formula & symmetry & system & functional & remark & result \\
\hline
free-standing (101)-oriented anatase TiO$_2$ film (I41/amd, 6 cation layers thick) & - & 1 Be_Ti and 1 V_O in a bare 2×1 cell of 39 Å², dopants in the first subsurface cation layer & r²SCAN+rVV10 & not checked against measurements & solution energy (taking up wurtzite BeO and giving off rutile TiO2) 2.201 eV per Be; dopant-induced shift in the vacuum-level step ΔE$_{vac}$ (dopant side minus far side) 0.59 eV \\
the reaction AlCl2* + CuI* → AlCl2I* + Cu* on Al/Cu-terminated η2-CuAl(001) (axes b < c < a) & - & - & harmonic transition-state theory on RPBE//rev-vdW-DF2 & the saddle is only one stage's, and another may be higher; DFT didn't follow the whole path & log10 of the forward rate constant in s⁻¹ at 200 °C, per site at unit coverages 8.8; log10 of the forward rate constant in s⁻¹ at 300 °C, per site at unit coverages 9.4; log10 of the forward rate constant in s⁻¹ at 400 °C, per site at unit coverages 9.9; base-10 logarithm of the per-site reverse rate constant in s⁻¹ at 300 °C and unit coverages 11.5 \\
amorphous oxide of Ga and Zn in the atomic ratio 1:1 & - & O atom (bonded to 1 Ga and 2 Zn; 3.29 Å from the defect) at interstitial H (charge -1; as a hydroxyl; nearest metals Ga at 2.4 Å, Ga at 2.6 Å, Zn at 2.7 Å, Ga at 2.8 Å and Ga at 2.8 Å) & DFT (r2SCAN) & not checked against measurements; a learned potential made the glass; metals trap two of the electrons; without the cell's charged background, about 0.2 eV higher per unit of positive charge; with the core hole its sign may differ & initial-state O 1s core-level binding energy shift relative to the O average in the defect-free film -0.04 eV; initial-state O 1s core-level binding energy shift relative to the same atom in the defect-free structure 0.04 eV \\
zinc-blende GaP & F-43m & As on Ga's site, in its lowest form at each charge & hybrid DFT (HSE06) & not checked against measurements & hydrostatic strain-induced shift in formation energy for charge state q = 0 at ΔV/V = -1.5% 73 meV; hydrostatic strain-induced shift in formation energy for charge state q = 0 at ΔV/V = +1.5% -72 meV; change in defect formation energy at -2% biaxial strain in the (001) plane for charge state 0 86 meV; change in defect formation energy at +2% biaxial strain in the (001) plane for charge state 0 -131 meV; ΔE^f (q = 0, σ ∥ [110], ε = -1%) 14 meV; ΔE^f (q = 0, σ ∥ [110], ε = +1%) -44 meV \\
zinc-blende aluminum antimonide & - & point defect $\mathrm{Co_{Al}}$, charge state -1, 3 unpaired electrons, free-carrier scattering neglected, defect concentration 1 × 10²⁰ cm⁻³ & PBEsol (partly with r²SCAN force constants) + T-matrix and Boltzmann transport & the same calculation in r2SCAN missed its lab check on dopants that give free carriers; the defect's scattering is probably a little low; leaves out scattering by the defect's spin or reorientation & phonon heat conductivity at a temperature of 200 K 49.9 W m⁻¹ K⁻¹; phonon heat conductivity at a temperature of 400 K 24.1 W m⁻¹ K⁻¹; phonon heat conductivity at a temperature of 600 K 15.2 W m⁻¹ K⁻¹ \\
intermediate complex in the ligand exchange SnCl$_2$ + BBr$_3$ → SnBrCl + BBr$_2$Cl in the gas phase & - & 2S+1 = 1, both reactant-side and product-side bonds present & PBE0-D3(BJ)//ωB97X-D3(BJ) & not checked against measurements & 298 K enthalpy referenced to the isolated reactants -45.9 kJ mol⁻¹ \\
amorphous In-Ga-Zn oxide (In:Ga:Zn = 1:4:1) & - & H atom (neighbours Ga at 1.57 Å (which has 3 O), Ga at 1.81 Å (4 O); nearest O at 2.25 and 2.31 Å) at interstitial H (charge -1; as H on metal; nearest metals Ga at 1.6 Å, Ga at 1.8 Å, Zn at 2.8 Å, Ga at 3.1 Å and In at 3.2 Å) & LAK on r²SCAN geometries & such values missed their lab check, which had only other elements; a learned potential made the glass; usually not the lowest form at this charge & ²H C_Q 0.091 MHz; asymmetry parameter of the nuclear quadrupole interaction 0.23 \\
Mo(110), with half a layer of O in threefold hollows (2×1) & - & Cl atom (in Cl4W; bonded to W; one of 2 alike) of reacted WCl5 (split into Cl4W (on Mo and O) and Cl (on Mo)), coverage 0.89 per nm² & RPBE ΔSCF on r²SCAN+rVV10 geometries & its lab check passed, but had no case like this; other products may be lower & Cl 2p3/2 core-level binding energy relative to E$_F$ (calibrated against one experimental peak) 198.16 eV \\
Ga$_2$O$_3$ in the amorphous phase & - & Ga atom (bonded to 6 O; 3.82 Å from the defect) at an O vacancy holding one H (charge +1; as H on metal; the missing O was bonded to 3 Ga; nearest metals Ga at 1.7 Å, Ga at 1.9 Å, Ga at 2.8 Å, Ga at 2.9 Å and Ga at 3.2 Å) & HSE06 on r²SCAN geometries & such values missed their lab check; a learned potential made the glass & C_Q(⁷¹Ga) 21.5 MHz \\
titanium (Ti) & P6$_3$/mmc & vacancy-trapped phosphorus, exposed to PH$_3$ and H$_2$ at 1 bar each, equilibrium vacancy population, compound formation suppressed & r²SCAN+rVV10 on rescaled r²SCAN geometries & not checked against measurements; beyond the dilute limit, so only a formal value & log₁₀ solubility of P (P/host atomic ratio) at 100 °C 29.5; log₁₀ solubility of P (P/host atomic ratio) at 400 °C 16.9; log₁₀ solubility of P (P/host atomic ratio) at 800 °C 11.2 \\
a shorted capacitor of polar (Pca21) Hf0.5Zr0.5O2 (111) between Ru(0001) electrodes & - & 6 cation planes thick, ordered alloy, hcp Ru strained to fit the film, abrupt single-domain model, polarization counted from cubic fluorite, polarized from bottom to top, with one added O atom just above cation plane 4 from the bottom (by its place in the cubic fluorite), one per 45 Å², neutral cell, planes counted from the interface that the polarization points away from & r²SCAN+rVV10 & not checked against measurements; the added atom left the layer that it was put in & DOS at the Fermi level in cation layer 1 0.080 per eV per cation; DOS at the Fermi level in cation layer 2 0.0047 per eV per cation; DOS at the Fermi level in cation layer 3 0.00021 per eV per cation; DOS at the Fermi level in cation layer 4 0.00024 per eV per cation; DOS at the Fermi level in cation layer 5 0.0033 per eV per cation; DOS at the Fermi level in cation layer 6 0.078 per eV per cation \\
C interstitial near the SiO$_2$/4H-SiC(11-20) interface & - & 0.7 Å into the amorphous SiO2 from interface 2, bonded to 1 C + 1 O at charge +2, bonded to 1 C + 1 O + 1 Si at charge -2 & DFT (r2SCAN) & one site in one model; one charge is only metastable; the same calculation in HSE06 missed its lab check & (0/-1) charge transition level above the VBM of 4H-SiC 2.62 eV \\